- Al1 B1 N2 (P3m1): r²SCAN min. optical phonon freq. at Γ (imag. as negative) 318.2 cm-1